## Cd₄MnSe₅ [R3m]
revPBE results
remark: doubtful: it includes the strain energy of another functional's geometry
formation energy per atom: -0.56 eV per atom

## Y2HfO5 [Cmcm]
MACE-MPA-0 (machine-learned potential) results
formation energy per atom: -3.72 eV per atom

## HfNbSi4 [Amm2]
DFT-PBEsol results
formation energy per atom: -0.57 eV per atom

## Ba₃WO₆ [Fm-3m]
DFT-PBE results
remark: doubtful: it includes the strain energy of another functional's geometry
formation energy per atom: -2.56 eV per atom

## Ta₄AlTe₄Se₄ [F-43m]
DFT-r2SCAN results
formation energy per atom: -0.70 eV per atom

## ordered Ge₀.₅Si₂.₅N₄ [Pm]
PET-OMAD-S (machine-learned potential) results
formation energy per atom: -1.07 eV per atom

## BaNi2GeSi [I4mm]
DFT (LDA) results
formation energy per atom: -0.52 eV per atom

## LaGaGe [P-6m2]
DFT-PBE results
formation energy per atom: -0.73 eV per atom

## ZnBAlS₄ [I-4]
DFT (LDA) results
formation energy per atom: -0.87 eV per atom

## monoclinic InSe
DFT-PBE results
remark: doubtful: it includes the strain energy of another functional's geometry
formation energy per atom: -0.47 eV per atom
experiment: InSe (phase not stated): formation enthalpy = -0.6115 eV/atom (298.15 K)

## CdHgTe2 [P3m1]
PET-OMAD-S (machine-learned potential) results
formation energy per atom: -0.25 eV per atom

## NbGaP [P-62m]
DFT-PBE results
remark: doubtful: it includes the strain energy of another functional's geometry
formation energy per atom: -0.29 eV per atom